surface reaction C2H4(ads) + O(ads) → CH2CH(ads) + OH(ads) on Rh(211) by rev-vdW-DF2 (remark: this method missed its lab check) -> activation barrier from the separately adsorbed reactants 1.20 eV
cyclo[CCHCH(O)CHCHCH]* + O* → cyclo[CCCH(O)CHCHCH]* + OH* on Mo(321) by rev-vdW-DF2 (remark: this method missed its lab check) -> activation barrier from the separately adsorbed reactants 1.17 eV
surface reaction CH3OH(ads) + O(ads) → CH3O(ads) + OH(ads) on Ru(10-15) by optB88-vdW//rev-vdW-DF2 (remark: the same calculation in rev-vdW-DF2 missed its lab check; the barrier may be too low, as DFT didn't follow the whole path) -> activation barrier from the separately adsorbed reactants 0.45 eV
reaction Ir(acac)* + H* → Ir* + Hacac* on Ir(111), Hacac: acetylacetone (enol), acac: acetylacetonate by RPBE//rev-vdW-DF2 (remark: only an estimate, as no saddle converged) -> activation barrier from the separately adsorbed reactants 1.54 eV